Computed values

| Crystal | System | Theory | Remark | IR band intensity per simulation cell (electric field along the surface normal) [km/mol] |
|---|---|---|---|---|
| hydroxylated α-cristobalite SiO$_2$(101) (single silanols, 4.9 OH/nm²) | band of the bend of OH bonded to Si and Zr (mixed with the Si-O stretch of OH bonded to Si; one mode per cell) at the reacting site after the step Zr-O-H* + Hf(NMe2)4 → Zr-O-Hf(NMe2)3* + HNMe2 (earlier: ZrCl4 binds at O-H and loses Cl as HCl, then H2O replaces the grafted group's Cl with OH, releasing HCl (three times)), lateral cell size 1.6 nm² | r²SCAN+rVV10 | not checked against measurements; the product may have lower forms | 3.8 |